SrTiGeO$_5$ in P2$_1$/c; r2SCAN; nearest neighbours (Ge–O) 1.76 Å; nearest neighbours (Ti–O) 1.80 Å; nearest neighbours (Sr–O) 2.45 Å
scandium indium nitride (Sc$_3$InN$_2$) in P6$_3$/mmc; r2SCAN; nearest neighbours (Sc–N) 2.19 Å; nearest neighbours (Sc–In) 3.15 Å
MnOSe in Pnma; r2SCAN+rVV10; nearest neighbours (Mn–O) 1.89 Å; nearest neighbours (Mn–Se) 2.44 Å
silver chromium diselenide in R3m; r2SCAN; nearest neighbours (Cr–Se) 2.55 Å; nearest neighbours (Ag–Se) 2.88 Å
Ba2NbN3 in C2/c; r2SCAN; nearest neighbours (Nb–N) 1.90 Å; nearest neighbours (Ba–N) 2.76 Å
silver palladium fluoride (Ag$_2$PdF$_5$) in C2/c; r2SCAN; nearest neighbours (Pd–F) 1.96 Å; nearest neighbours (Ag–F) 2.38 Å
sodium nickel trifluoride in Pnma; r2SCAN+U; nearest neighbours (Ni–F) 2.01 Å; nearest neighbours (Na–F) 2.26 Å
barium bismuth oxide (Ba$_3$Bi$_2$O$_6$) in I4/mmm; r2SCAN; nearest neighbours (Bi–O) 2.09 Å; nearest neighbours (Ba–O) 2.51 Å
BaBiO(AsO$_4$) in P$\bar{1}$; r2SCAN; nearest neighbours (As–O) 1.67 Å; nearest neighbours (Bi–O) 2.08 Å; nearest neighbours (Ba–O) 2.67 Å
bismuth copper selenium oxide in P4/nmm; r2SCAN; nearest neighbours (Bi–O) 2.33 Å; nearest neighbours (Cu–Se) 2.50 Å
cadmium beryllium sulfide (CdBeS$_2$) in Pna2$_1$; r2SCAN; nearest neighbours (Be–S) 2.11 Å; nearest neighbours (Cd–S) 2.53 Å
Ca2VWO6 in P21/c; r2SCAN+U; nearest neighbours (W–O) 1.93 Å; nearest neighbours (V–O) 2.07 Å; nearest neighbours (Ca–O) 2.33 Å
technetium trioxide fluoride in P2$_1$/c; r2SCAN+rVV10; nearest neighbours (Tc–O) 1.66 Å; nearest neighbours (Tc–F) 2.02 Å
KCa(CO3)F in P-6m2; r2SCAN; nearest neighbours (C–O) 1.28 Å; nearest neighbours (Ca–F) 2.23 Å; nearest neighbours (K–O) 2.77 Å
CrGeSe$_3$ in R$\bar{3}$; r2SCAN+rVV10; nearest neighbours (Ge–Ge) 2.33 Å; nearest neighbours (Ge–Se) 2.37 Å; nearest neighbours (Cr–Se) 2.58 Å
potassium cobalt oxide (K$_3$CoO$_2$) in Pnma; r2SCAN; nearest neighbours (Co–O) 1.74 Å; nearest neighbours (K–O) 2.64 Å
O3-potassium chromium disulfide; r2SCAN; nearest neighbours (Cr–S) 2.46 Å; nearest neighbours (K–S) 3.10 Å
copper mercury oxide (Cu$_2$HgO$_4$) in I4$_1$/a; r2SCAN; nearest neighbours (Cu–O) 1.83 Å; nearest neighbours (Hg–O) 2.41 Å
silver copper manganese sulfide (AgCu$_2$MnS$_4$) in I$\bar{4}$2m; r2SCAN; nearest neighbours (Mn–S) 2.23 Å; nearest neighbours (Cu–S) 2.26 Å; nearest neighbours (Ag–S) 2.51 Å
lithium gallium tungsten oxide (LiGaW$_2$O$_8$) in P2/c; r2SCAN; nearest neighbours (W–O) 1.73 Å; nearest neighbours (Ga–O) 1.91 Å; nearest neighbours (Li–O) 2.09 Å
zinc gallium aluminum selenide (ZnGaAlSe$_4$) in I$\bar{4}$; r2SCAN; nearest neighbours (Al–Se) 2.40 Å; nearest neighbours (Ga–Se) 2.42 Å; nearest neighbours (Zn–Se) 2.47 Å
chromium vanadium sulfide (CrV$_3$S$_8$) in P$\bar{6}$m2; r2SCAN+rVV10; nearest neighbours (Cr–S) 2.31 Å; nearest neighbours (V–S) 2.34 Å
K3CuS2 in R-3c; r2SCAN+rVV10; nearest neighbours (Cu–S) 2.12 Å; nearest neighbours (K–S) 3.18 Å
LiAlSi$_2$O$_6$·H$_2$O in P1; r2SCAN; nearest neighbours (H–O) 0.97 Å; nearest neighbours (Si–O) 1.59 Å; nearest neighbours (Al–O) 1.72 Å; nearest neighbours (Li–O) 1.93 Å
potassium manganese selenide (K$_2$MnSe$_2$) in Ibam; r2SCAN+rVV10; nearest neighbours (Mn–Se) 2.53 Å; nearest neighbours (K–Se) 3.27 Å
lanthanum phosphide (LaP$_7$) in P2$_1$/c; r2SCAN; nearest neighbours (P–P) 2.16 Å; nearest neighbours (La–P) 3.09 Å
ytterbium zinc phosphide (YbZn$_2$P$_2$) in P$\bar{3}$m1; r2SCAN; nearest neighbours (Zn–P) 2.42 Å; nearest neighbours (Yb–P) 2.88 Å
barium strontium uranium oxide (Ba$_2$SrUO$_6$) in P2$_1$/c; r2SCAN; nearest neighbours (U–O) 2.08 Å; nearest neighbours (Sr–O) 2.47 Å; nearest neighbours (Ba–O) 2.67 Å
BaTeSe$_2$ in Pm; r2SCAN+rVV10; nearest neighbours (Te–Se) 2.63 Å; nearest neighbours (Ba–Se) 3.42 Å
rubidium manganese sulfide (Rb$_2$Mn$_3$S$_4$) in Ibam; r2SCAN+rVV10; nearest neighbours (Mn–S) 2.38 Å; nearest neighbours (Rb–S) 3.41 Å
NaCoZr2F11 in C2/m; r2SCAN+U; nearest neighbours (Zr–F) 1.95 Å; nearest neighbours (Co–F) 2.03 Å; nearest neighbours (Na–F) 2.20 Å
Zn$_4$Si$_2$O$_7$(OH)$_2$·H$_2$O in Imm2; r2SCAN; nearest neighbours (H–O) 0.97 Å; nearest neighbours (Si–O) 1.62 Å; nearest neighbours (Zn–O) 1.94 Å